First-principles data

Compound	System	Theory	Quadrupolar coupling constant C$_Q$ of ¹¹⁵In [MHz]	Atomic spin population (Voronoi partitioning) [electrons]
c-In$_2$O$_3$	Br-for-O substitution, charge +2, spin 1/2, about C1 symmetry, nucleus: In with 6 O at 2.13 to 2.28 Å, 2.28 Å from the atom with the most spin	DD-PBE0 on HSE06 geometries	178	-0.005